Calculations on TiSnS3 (space group Pnma) with r²SCAN+rVV10 yield a m_e* along b of 0.44 mₑ, an electron effective mass along a of 3.0 mₑ and an effective mass of electrons along the crystallographic c axis of 9.0 mₑ. Calculations on AgAuCr2Se4 (space group P-6m2) with r²SCAN shifted to the HSE06 gap yield a computed E_onset − E_g of 0.73 eV, a direct absorption edge (α = 10 μm⁻¹) of 2.11 eV, a direct absorption coefficient at 589 nm of 9.9 per μm and a limiting efficiency of a 0.5-micrometre-thick solar cell based on the direct absorption spectrum of 13.1 %. With r²SCAN+rVV10, we obtain for BaSrCdSb2 (space group Cmc2_1) a Sb 5p electron count per atom (filled states) of 4.8 and a band center ε_5p − E_VBM of occupied Sb states of -1.61 eV. With r²SCAN, we obtain for Fe5Ni7 (space group C2/m) a cell volume per atom of 11.1 Å³/atom.